DFT results

Q: What does r²SCAN give for a nearest-neighbor S_As–V_In pair in CuAu-type InGaAs₂ (alternating In and Ga (001) layers (actual alloy largely disordered), q = -2, point group Cs)?
A: The S–Ga separation averaged over 2 neighbours of the defect's sulfur atom (64-site supercell, single-k-point sampling) is 2.408 Å and the total magnetic moment (spin contribution) is 0 μB.